Computed values

crystal & system & theory & remark & ΔE vs. AbbA BaC stacking [meV per unit cell] & interlayer spacing d (between the facing atomic planes) [Å] & electrostatic potential difference (vacuum above minus vacuum below) [mV] & interlayer shear mode of rigid layers [cm⁻¹] & LB mode frequency (rigid-layer approximation) [cm⁻¹] & electron transfer from the bottom layer to the top layer [×10¹² cm⁻²] \\
\hline
ZrSSe/GaSe (top/bottom) heterobilayer, AbbA CbA, ZrSSe layer sequence Se-Zr-S from below & sites lettered from the bottom, anions in capitals, strained to a common lattice & r²SCAN+rVV10 & not checked against measurements & -12.82 & 3.160 & -22.1 & 16.4 & 29.2 & 2.22 \\